Computed values

MoP (P-6m2), free-standing 0.84 nm thick (10-10) film, 6 atomic layers, unlike faces with the top one P-terminated, with 9.7 O atoms/nm² adsorbed in an ordered layer on the top face by PBEsol on rescaled r²SCAN geometries (remark: not checked against measurements) => surface binding energy per adsorbed O atom with respect to ½ O2 (negative if favourable, not ZPE-corrected) -2.09 eV